DFT results

When Ni2Pt3MnFe2 (space group No. 47) is calculated with PBE, the density of electronic states g(E) within roughly 0.2 eV on either side of the Fermi level is 0.768 states/eV per atom, the spin polarization near the Fermi level is -42.35 % and the maximum local spin moment is 3.616 μ_B.